Simulation summary

Calculations on trigonal CaMg₅As₄ [P3̄m1] with DFT-PBEsol yield a mh* (harmonic average over directions) of 0.201 m₀, a VRH shear modulus G of 30.79 GPa, an E_Hill of 77.76 GPa, an elastic modulus C11 of 101.9 GPa and an elastic modulus C12 of 43.59 GPa.

With PBEsol+D3, we obtain for monoclinic ordered Al₂Se₁.₅S₁.₅ [Cm] (remark: doubtful) a mh* (harmonic average over directions) of 0.647 m₀.

Calculations on trigonal Mg₂In₂Se₃Te₂ [P3̄m1] with rev-vdW-DF2 yield a mh* (harmonic average over directions) of 0.260 m₀, a VRH shear modulus G of 15.91 GPa, an E_Hill of 40.76 GPa, an elastic modulus C11 of 63.21 GPa and an elastic modulus C12 of 25.36 GPa.

With DFT-HSE06, we obtain for tetragonal In₂GeS [I4̄2d] (remark: doubtful) a mh* (harmonic average over directions) of 0.146 m₀.

With DFT-r2SCAN, we obtain for tetragonal Cs₂KOI [P4/mmm] (remark: doubtful) a mh* (harmonic average over directions) of 1.029 m₀.

With DFT-PBEsol, we obtain for tetragonal Na₂CaSbH [P4/mmm] (remark: doubtful) a mh* (harmonic average over directions) of 0.422 m₀.

With rSCAN, we obtain for monoclinic Sr₄O₂SBr₂ [C2/m] (remark: doubtful) a mh* (harmonic average over directions) of 1.256 m₀.

Calculations on triclinic CsAlC₂S₂O₄ [P1̄] with DFT-PBEsol yield a mh* (harmonic average over directions) of 1.623 m₀ and a maximum phonon frequency at Γ (simulation cell) of 1457 cm⁻¹.